| Crystal | System | Method | Remark | Electronic reaction energy ΔEr [eV] | ΔrG at 200 °C, pi = 1 bar for every gas [eV] | ΔrG at 300 °C, pi = 1 bar for every gas [eV] | ΔrG at 400 °C, pi = 1 bar for every gas [eV] |
|---|---|---|---|---|---|---|---|
| reaction Ru(acac)2(CO)2(g) + 2 H2(g) → Ru(s) + 9/2 C2H4(g) + 3 CO2(g) | acac: acetylacetonate | optB88-vdW//rev-vdW-DF2 | this method missed its lab check, putting depositions too far uphill | 2.25 | -1.23 | -1.94 | -2.64 |
| the reaction MoCp(CO)2(NO)(g) + 5 H2O2(g) → Mo(s) + 6 CO2(g) + CO(g) + 15/2 H2(g) + 1/2 N2(g) | - | optB88-vdW//rev-vdW-DF2 | this method missed its lab check, putting depositions too far uphill | -13.76 | -20.35 | -21.42 | -22.49 |